Calculated properties

| Crystal | Symmetry | Case | Functional | Remark | Result |
|---|---|---|---|---|---|
| TaMoN | P4/nmm, no. 129 | - | PBEsol+SOC | - | phonon energy below which half of the resistivity at 77 K lies 15 meV |
| CuInSiS₄ | I4̄, no. 82 | - | r2SCAN | - | mean longitudinal polar phonon 33 meV |
| Ti₂Nb₂C₃ | C2/m, no. 12 | - | r2SCAN | - | rms displacement along one axis at 298 K (Ti) 0.053 Å; rms displacement along one axis at 298 K (Nb) 0.051 Å; rms displacement along one axis at 298 K (C) 0.060 Å |
| Sn3S | Pmm2 | - | r²SCAN+rVV10 | has imaginary modes; without LO-TO splitting | highest zone-center phonon frequency 196 cm-1 |
| CuAlTiS₄ | Imma, no. 74 | - | r2SCAN | without LO-TO splitting | highest zone-center phonon frequency 426 cm-1 |
| β-NaGaO₂ | - | 600 K | r2SCAN | - | lattice thermal conductivity within one 100 nm grain (a) 3.1 W/(m K); lattice thermal conductivity within one 100 nm grain (b) 3.8 W/(m K); lattice thermal conductivity within one 100 nm grain (c) 3.6 W/(m K) |
| K₃V(O₂)₄ | I4̄2m, no. 121 | - | r2SCAN | - | electronic permittivity 2.80; ionic permittivity 6.59; refractive index 1.67; birefringence 0.033; reflectance below the gap 0.064; electronic polarisability 15.3 Å³ per formula unit |
| YRh₂Ge₂ | I4/mmm, no. 139 | - | r2SCAN | - | resistivity rise at 300 K 0.36 % per K; resistivity at 77 K 4.2 μΩ cm; resistivity of 8nm wire along best of three axes at 300 K 26 μΩ cm; current weighted mean free path at 300 K 7.0 nm; Drude lifetime at 300 K 11 fs; electronic thermal conductivity by Wiedemann Franz at 300 K 28 W/(m K) |
| Sr₂Zn₂Sb₂O | P6₃/mmc, no. 194 | - | HSE06+SOC | - | undoped Seebeck coefficient with scattering by density of states (600 K) 602 μV/K; undoped Seebeck coefficient with scattering by density of states (900 K) 363 μV/K |
| BaGeOF₄ | Pbcm, no. 57 | - | r2SCAN | - | electron Frohlich coupling 4.15; electron polaron binding 183 meV; electron polaron mass 1.6 m_e; hole Frohlich coupling 11.6; mean longitudinal polar phonon 41 meV |
| K₃Ta₃O₆(BO₃)₂ | P6̄2m, no. 189 | - | r2SCAN | - | refractive indices for light polarised (across c) 1.950; refractive indices for light polarised (along c) 2.006 |
| AgZnPS₄ | Pna2₁, no. 33 | - | r2SCAN | - | nearest neighbours (P–S) 2.05 Å; nearest neighbours (Zn–S) 2.32 Å; nearest neighbours (Ag–S) 2.53 Å |